First-principles data

Q: What does r²SCAN ΔSCF give for a Zn atom (neighbours O at 1.94, 1.94, 1.98, 2.05 and 2.50 Å; nearest metal Ga at 2.78 Å) in amorphous In-Ga-Zn oxide (In:Ga:Zn = 2:1:3) (defect-free, quenched sample 4) (remark: not checked against measurements; a learned potential made the glass)?
A: The core-level Zn 2p binding-energy shift (relative to its element's mean in the defect-free film) is 0.02 eV.

Q: What does r²SCAN ΔSCF on HSE06 geometries give for a Zn atom (bonded to 3 O at 1.82 to 1.99 Å; 2.8 Å from the defect's centre; 0.2 Å into the amorphous InGa3Zn2O8 from the interface) at an O vacancy (charge +2; 0.2 Å into the amorphous InGa3Zn2O8 from the interface) in a stack of all-amorphous Al2O3-on-InGa3Zn2O8 stack (remark: atoms' shifts narrowly missed their lab check; one small model of the interface; includes a wider rearrangement of the stack)?
A: The core-level Zn 2p binding-energy shift (relative to the mean line inside the amorphous InGa3Zn2O8 without the defect) is 1.85 eV.

Q: What does LAK ΔSCF on r²SCAN geometries give for a Zn atom (with a share of the trapped electrons; neighbours O at 2.00, 2.09 and 2.17 Å; nearest metal Ga at 2.44 Å; 5.45 Å from the defect) at an O vacancy holding one H (charge -1; as H on metal; the missing O was bonded to 2 Ga and 1 Zn; nearest metals Zn at 1.7 Å, Ga at 1.9 Å, Zn at 2.5 Å, Zn at 3.0 Å and Ga at 3.1 Å) in amorphous Ga-Zn-O with Ga:Zn = 1:1 (remark: not checked against measurements; a learned potential made the glass; metals trap two of the electrons; includes a lasting rearrangement of the glass; without the cell's charged background, about 0.2 eV higher per unit of positive charge)?
A: The core-level Zn 2p binding-energy shift (relative to its element's mean in the defect-free film) is 0.03 eV.

Task: estimate the HSE06 ΔSCF on r²SCAN geometries result for the metal atom (of those within 4 Å) whose 1s level changes most at an O vacancy (charge +2) in amorphous In-Ga-Zn-O (In:Ga:Zn = 1:2:1) (remark: not checked against measurements; a learned potential made the glass; without the cell's charged background, about 0.2 eV higher per unit of positive charge; some sites include a lasting rearrangement of the glass).
Answer: core-level Zn 2p binding-energy shift (relative to its element's mean in the defect-free film, mean over 12 sites where that is Zn) 0.73 eV, core-level Zn 2p binding-energy shift (relative to its element's mean in the defect-free film, lowest of 12 sites where that is Zn) -0.26 eV, core-level Zn 2p binding-energy shift (relative to its element's mean in the defect-free film, highest of 12 sites where that is Zn) 1.15 eV, core-level Zn 2p binding-energy shift (relative to its element's mean in the defect-free film, mean over the 6 sites where it's bonded to 3 O) 0.87 eV and core-level Zn 2p binding-energy shift (relative to its element's mean in the defect-free film, mean over the 6 sites where it's bonded to 4 O) 0.58 eV

Task: estimate the LAK ΔSCF on r²SCAN geometries result for a Zn atom (neighbours O at 1.95, 1.98, 1.99 and 2.07 Å; nearest metal Zn at 2.81 Å; 2.43 Å from the defect) at interstitial H (charge +1; as a hydroxyl; nearest metals Zn at 2.4 Å, Zn at 2.4 Å, Zn at 2.6 Å, In at 2.6 Å and In at 2.9 Å) in amorphous In-Zn-O with In:Zn = 1:3 (remark: not checked against measurements; a learned potential made the glass; without the cell's charged background, about 0.2 eV higher per unit of positive charge).
Answer: core-level Zn 2p binding-energy shift (relative to its element's mean in the defect-free film) 0.03 eV

Task: estimate the LAK ΔSCF on r²SCAN geometries result for a metal with a share of the trapped electrons at interstitial H (charge -1; with two electrons trapped on metals) in amorphous In-Ga-Zn-O (In:Ga:Zn = 3:1:1) (remark: not checked against measurements; a learned potential made the glass; without the cell's charged background, about 0.2 eV higher per unit of positive charge; most sites may ionize in a larger cell; some sites aren't minima in HSE06; some sites include a lasting rearrangement of the glass; most sites are probably less stable than at charge +1).
Answer: core-level Zn 2p binding-energy shift (relative to its element's mean in the defect-free film, mean over 8 sites where that is Zn) -0.07 eV, core-level Zn 2p binding-energy shift (relative to its element's mean in the defect-free film, lowest of 8 sites where that is Zn) -0.45 eV and core-level Zn 2p binding-energy shift (relative to its element's mean in the defect-free film, highest of 8 sites where that is Zn) 0.24 eV

Task: estimate the r²SCAN ΔSCF result for a Zn atom (with a share of the trapped electrons; neighbours O at 1.87, 1.89 and 1.89 Å; nearest metal Zn at 2.91 Å; 2.4 Å from the defect) at an O vacancy (charge 0; the missing O was bonded to 2 In and 2 Zn; nearest metals In at 1.5 Å, Zn at 1.9 Å, Zn at 2.4 Å, In at 2.5 Å and Zn at 2.9 Å) in amorphous In-Zn-O with In:Zn = 1:2 (remark: not checked against measurements; a learned potential made the glass; includes a lasting rearrangement of the glass).
Answer: core-level Zn 2p binding-energy shift (relative to its element's mean in the defect-free film) 0.19 eV

Q: What does HSE06 ΔSCF on r²SCAN geometries give for a Zn atom (neighbours O at 1.96, 1.96, 2.07 and 2.08 Å; nearest metal Ga at 2.92 Å; 3.93 Å from the defect) at an O vacancy (charge +2; the missing O was bonded to 3 Ga; nearest metals Ga at 1.5 Å, Ga at 2.0 Å, Ga at 2.8 Å, Ga at 3.0 Å and Ga at 3.4 Å) in amorphous Ga-Zn-O with Ga:Zn = 5:1 (remark: not checked against measurements; a learned potential made the glass; without the cell's charged background, about 0.2 eV higher per unit of positive charge)?
A: The core-level Zn 2p binding-energy shift (relative to its element's mean in the defect-free film) is -0.26 eV.

Q: What does r²SCAN ΔSCF give for a nearest-neighbor Li(Zn)–V(Se) pair in ZnSe (charge -1, atom: Zn with 3 Se at 2.52 to 2.60 Å and 2 Zn at 2.97 to 2.98 Å, 1.9 Å from the defect) (remark: such values missed their lab check, which had only other elements)?
A: The core-level Zn 2p binding-energy shift (relative to the perfect crystal) is -0.23 eV, the initial-state part of the Zn 2p shift (relative to the perfect crystal) is -0.10 eV and the final-state (screening) part of the Zn 2p shift (relative to the perfect crystal) is -0.13 eV.

Task: estimate the LAK ΔSCF on r²SCAN geometries result for a Zn atom (neighbours O at 1.86, 1.93 and 1.96 Å; nearest metal In at 2.98 Å; 3.28 Å from the defect) at interstitial H (charge +1; as a hydroxyl; nearest metals Ga at 2.4 Å, Zn at 2.6 Å, In at 2.7 Å, Ga at 3.2 Å and Zn at 3.3 Å) in low-density amorphous InGaZnO4 (4.75 g/cm³) (remark: not checked against measurements; a learned potential made the glass; includes a lasting rearrangement of the glass; without the cell's charged background, about 0.2 eV higher per unit of positive charge).
Answer: core-level Zn 2p binding-energy shift (relative to its element's mean in the defect-free film) 0.56 eV

Task: estimate the PBEsol ΔSCF on HSE06 geometries result for a Zn atom (bonded to 4 O at 1.94 to 2.14 Å; 2.8 Å from the defect's centre; 0.4 Å into the amorphous InGaZn4O7 from the interface) at an O vacancy with added F (charge +1; 1.0 Å into the amorphous InGaZn4O7 from the interface) in a stack of all-amorphous Al2O3-on-InGaZn4O7 stack (remark: atoms' shifts narrowly missed their lab check; one small model of the interface; includes a wider rearrangement of the stack).
Answer: core-level Zn 2p binding-energy shift (relative to the mean line inside the amorphous InGaZn4O7 without the defect) 1.06 eV, initial-state part of the Zn 2p shift (relative to the mean line inside the amorphous InGaZn4O7 without the defect) 0.91 eV and final-state (screening) part of the Zn 2p shift (relative to the mean line inside the amorphous InGaZn4O7 without the defect) 0.15 eV

Q: What does r²SCAN ΔSCF give for a nearest-neighbor Na(Zn)–H(i) pair in sphalerite (ZnS) (charge 0, atom: Zn with 4 S at 2.28 to 2.40 Å and 1 Na at 2.84 Å, 2.8 Å from the defect) (remark: such values missed their lab check, which had only other elements)?
A: The core-level Zn 2p binding-energy shift (relative to the perfect crystal) is 0.03 eV, the initial-state part of the Zn 2p shift (relative to the perfect crystal) is 0.05 eV and the final-state (screening) part of the Zn 2p shift (relative to the perfect crystal) is -0.02 eV.